## Ti2W3N5 (P-6m2), B substituting for N (site 2 of 3), 1 in 20
DFT-HSE06 results
density of states within about 0.4 eV of the Fermi energy: 0.148 states/eV per atom

## Mo3B2 (P4/mbm), Cl substituting for B, 1 in 12
vdW-DF3-opt1 results
density of states within about 0.4 eV of the Fermi energy: 0.584 states/eV per atom

## gupeiite (triiron silicide), $\mathrm{Ta_{Fe}}$ defect (next to 4 Fe and 4 Si), 1-in-24 replacement
r²SCAN+rVV10 results
density of states within about 0.4 eV of the Fermi energy: 0.687 states/eV per atom
spin polarization near E$_{F}$: -40.01 %
cell spin magnetic moment: 49.49 Bohr magnetons
maximum spin magnetic moment on a single atom: 2.738 Bohr magnetons

## Mg$_{2}$Au$_{9}$Zn (P4/mmm), $\mathrm{Hg_{Au}}$ defect (site 1 of 4), 1-in-18 replacement
DFT-r2SCAN results
remark: doubtful
density of states within about 0.4 eV of the Fermi energy: 0.268 states/eV per atom

## YCu$_{4}$Ga$_{6}$ (P$\bar{6}$m2), $\mathrm{Si_{Ga}}$ defect (12-fold site), dopant: Si, 8.33%
DFT-r2SCAN results
density of states within about 0.4 eV of the Fermi energy: 0.286 states/eV per atom

## NbTi$_{5}$O$_{12}$ (C2/m), neutral $\mathrm{V_{O}}$ defect (site 1 of 5), periodic cell with 36 atoms
DFT-HSE06 results
density of states within about 0.4 eV of the Fermi energy: 0.166 states/eV per atom

## Ba5V5O14 (P-3m1), Ta substituting for V (site 2 of 3), 1 in 5
DFT-r2SCAN results
density of states within about 0.4 eV of the Fermi energy: 0.244 states/eV per atom
spin polarization near E$_{F}$: 95.14 %
cell spin magnetic moment: 5 Bohr magnetons
maximum spin magnetic moment on a single atom: 1.714 Bohr magnetons

## Sr$_{2}$Ni$_{3}$ (Cmce)
DFT-r2SCAN results
density of states within about 0.4 eV of the Fermi energy: 0.774 states/eV per atom

## CaLa$_{2}$SnO (P4/mmm), neutral $\mathrm{V_{Ca}}$ defect, periodic cell with 30 atoms
DFT-PBEsol results
density of states within about 0.4 eV of the Fermi energy: 0.693 states/eV per atom

## Zr$_{6}$PtIn (Pm$\bar{3}$), neutral $\mathrm{V_{In}}$ defect, periodic cell with 32 atoms
DFT-PBEsol results
density of states within about 0.4 eV of the Fermi energy: 1.131 states/eV per atom

## Ir4Pt4Cu5Ni (P1)
HISS results
density of states within about 0.4 eV of the Fermi energy: 0.565 states/eV per atom

## Zr6RhSb2 (P31m), Pb substituting for Sb, 1 in 6
DFT-r2SCAN results
density of states within about 0.4 eV of the Fermi energy: 0.800 states/eV per atom

## Zr$_{2}$Ru$_{3}$NiGe$_{3}$ (Amm2)
MS1 results
density of states within about 0.4 eV of the Fermi energy: 0.622 states/eV per atom

## Zr$_{2}$PdNiCu$_{2}$In$_{2}$ (P$\bar{4}$m2)
HISS results
density of states within about 0.4 eV of the Fermi energy: 0.282 states/eV per atom

## SnSi3CGe3 (Pmm2), P substituting for C, 1 in 4
SOGGA results
density of states within about 0.4 eV of the Fermi energy: 0.151 states/eV per atom

## Sr$_{5}$MgZn$_{2}$ (Fmmm)
rMS-RPBEl results
density of states within about 0.4 eV of the Fermi energy: 1.091 states/eV per atom

## YFeAl4 (Pmma)
SCAN+rVV10 results
density of states within about 0.4 eV of the Fermi energy: 0.479 states/eV per atom

## TaPd$_{2}$Cu (I4/mmm), neutral $\mathrm{Cu_{Pd}}$ defect, periodic cell with 32 atoms
TM results
density of states within about 0.4 eV of the Fermi energy: 0.582 states/eV per atom

## Hf$_{3}$PTe$_{3}$ (P2$_{1}$/m), $\mathrm{Se_{Te}}$ defect (4-fold site), 1-in-12 replacement
DFT-PBEsol results
density of states within about 0.4 eV of the Fermi energy: 0.364 states/eV per atom

## Sc$_{4}$Ge$_{3}$ (I$\bar{4}$3d), $\mathrm{Sn_{Ge}}$ defect, dopant: Sn, 8.33%
DFT-r2SCAN results
density of states within about 0.4 eV of the Fermi energy: 0.485 states/eV per atom

## BaAu$_{2}$Ga$_{2}$ (I4/mmm), $\mathrm{Pd_{Au}}$ defect, 1-in-10 replacement
r²SCAN+SOC results
density of states within about 0.4 eV of the Fermi energy: 0.496 states/eV per atom

## Zr3FeAl3Si2 (P31m), neutral Si vacancy, 27-atom cell
DFT-HSE06 results
density of states within about 0.4 eV of the Fermi energy: 0.400 states/eV per atom

## Pd$_{2}$AgCu$_{5}$ (I4/mmm), neutral $\mathrm{Ag_{Cu}}$ defect (next to 2 Ag, 6 Cu and 4 Pd), periodic cell with 32 atoms
DFT-PBEsol results
density of states within about 0.4 eV of the Fermi energy: 0.347 states/eV per atom

## ordered Ta$_{0.5}$Nb$_{0.5}$Sn$_{2}$ (I422)
DFT-PBEsol results
density of states within about 0.4 eV of the Fermi energy: 0.584 states/eV per atom
energy of mixing ΔE$_{mix}$ (reference states: TaSn$_{2}$ and NbSn$_{2}$, both in space group I4/mcm): -1.269 meV/atom

## LaNiN (P4$_{2}$/mmc), $\mathrm{Pd_{Ni}}$ defect, dopant: Pd, 12.5%
MS0 results
density of states within about 0.4 eV of the Fermi energy: 0.340 states/eV per atom

## B$_{3}$N$_{2}$As (P3m1), $\mathrm{Ge_{As}}$ defect (site 2 of 2), 1-in-8 replacement
DFT-HSE06 results
density of states within about 0.4 eV of the Fermi energy: 0.063 states/eV per atom

## La$_{4}$RuCu$_{3}$ (Pmm2)
vdW-DF3-opt1 results
density of states within about 0.4 eV of the Fermi energy: 0.860 states/eV per atom

## Sr2CaPd4Sb3 (C222), Au substituting for Pd (site 2 of 3), 1 in 12
DFT-r2SCAN results
density of states within about 0.4 eV of the Fermi energy: 0.408 states/eV per atom

## NbRu2RhAl2 (P4mm), Co substituting for Ru (14-fold site), 1 in 8
DFT-r2SCAN results
density of states within about 0.4 eV of the Fermi energy: 0.502 states/eV per atom

## Au$_{4}$Cu (C2/m), neutral $\mathrm{V_{Cu}}$ defect, periodic cell with 30 atoms
r²SCAN+SOC results
density of states within about 0.4 eV of the Fermi energy: 0.284 states/eV per atom

## Zr$_{4}$NbN$_{5}$ (R$\bar{3}$m), neutral $\mathrm{Nb_{Zr}}$ defect (site 1 of 2), periodic cell with 30 atoms
HSE12 results
density of states within about 0.4 eV of the Fermi energy: 0.225 states/eV per atom

## RuSn$_{2}$ (I4/mcm), $\mathrm{Cd_{Ru}}$ defect, 1-in-8 replacement
DFT-r2SCAN results
density of states within about 0.4 eV of the Fermi energy: 0.468 states/eV per atom